Calculated properties

orthorhombic Ga₃Y₂N₅ [Immm]
functional: GGA-PBEsol
lowest optical phonon at the zone centre (negative if imaginary): -333.3 cm⁻¹

hexagonal-diamond Ge [P6₃/mmc]
functional: GGA-PBEsol
lowest optical phonon at the zone centre (negative if imaginary): 45.26 cm⁻¹

tetragonal NaSbO₃ [P4/mbm]
functional: GGA-PBE
remark: doubtful
lowest optical phonon at the zone centre (negative if imaginary): 133.8 cm⁻¹

BN, isolated sheet
functional: Tersoff (force field)
lowest optical phonon at the zone centre (negative if imaginary): 882.6 cm⁻¹

tetragonal Al₂NP [P4/mmm]
functional: PET-MAD-S 1.6 (machine-learned potential)
lowest optical phonon at the zone centre (negative if imaginary): -315.3 cm⁻¹

NbWS4, sheet
functional: GFN1-xTB (tight binding)
lowest optical phonon at the zone centre (negative if imaginary): 107.7 cm⁻¹

Na2CuInP2 [P-4m2]
functional: GGA-PBE
lowest optical phonon at the zone centre (negative if imaginary): 44.66 cm⁻¹

monoclinic Ni₂PdRuGe₄ [Pm]
functional: PET-OMat-S (machine-learned potential)
lowest optical phonon at the zone centre (negative if imaginary): 84.32 cm⁻¹

orthorhombic SnHf₂GeO₈ [Cmmm]
functional: MACE-MPA-0 (machine-learned potential)
lowest optical phonon at the zone centre (negative if imaginary): 86.44 cm⁻¹

hexagonal MoP [P-6m2], -2% axial strain in the [11-20] direction
functional: GGA-PBEsol
lowest optical phonon at the zone centre (negative if imaginary): 413.3 cm⁻¹

Ti3Nb2N5 [R-3m]
functional: PET-OMAD-S (machine-learned potential)
lowest optical phonon at the zone centre (negative if imaginary): 113.8 cm⁻¹

ω-Ti, (11-20) biaxial strain, ε = -0.8%
functional: EAM (force field)
lowest optical phonon at the zone centre (negative if imaginary): -96.49 cm⁻¹

B2 AlFe, (001) biaxial strain, ε = +2.4%
functional: CHGNet 0.3.0 (machine-learned potential)
lowest optical phonon at the zone centre (negative if imaginary): 230.9 cm⁻¹

monoclinic InSc₅N₆ [P2/m], +2% axial strain along [010] at fixed cross-section
functional: GGA-PBE
lowest optical phonon at the zone centre (negative if imaginary): 112.7 cm⁻¹

monoclinic Mn₃LiCsO₆ [C2]
functional: SevenNet-0+D3(BJ) (machine-learned potential)
lowest optical phonon at the zone centre (negative if imaginary): -123.5 cm⁻¹

SnSiO4 [Cmmm], +0.5% uniaxial strain along [001]
functional: GGA-PBE
lowest optical phonon at the zone centre (negative if imaginary): 143.7 cm⁻¹
mean electronic relative permittivity: 4.171

orthorhombic Sb₄S₃Te₃ [Immm]
functional: PET-OMat-S (machine-learned potential)
lowest optical phonon at the zone centre (negative if imaginary): -100.9 cm⁻¹

tetragonal Ni₅CoFe₄ [P4/mmm]
functional: EAM (force field)
lowest optical phonon at the zone centre (negative if imaginary): 64.14 cm⁻¹

rhombohedral SnCdS₂ [R3m], +1.5% axial strain along [1-100] at fixed cross-section
functional: PBE+D3(BJ)
lowest optical phonon at the zone centre (negative if imaginary): 34.27 cm⁻¹

rock-salt ScN [Fm-3m], +1% uniaxial strain along [001]
functional: PET-MAD-S 1.6 (machine-learned potential)
lowest optical phonon at the zone centre (negative if imaginary): 333.0 cm⁻¹

NiSi2 [Fm-3m]
functional: DFT-LDA
lowest optical phonon at the zone centre (negative if imaginary): 319.0 cm⁻¹

ZrTiH2 [Pmmm]
functional: AM05
lowest optical phonon at the zone centre (negative if imaginary): 170.0 cm⁻¹

trigonal SnCd₂MgO₄ [P3m1]
functional: MACE-MPA-0 (machine-learned potential)
lowest optical phonon at the zone centre (negative if imaginary): 26.65 cm⁻¹

tetragonal Sn₂GeSi [P-4m2]
functional: PET-OMat-S (machine-learned potential)
lowest optical phonon at the zone centre (negative if imaginary): 55.42 cm⁻¹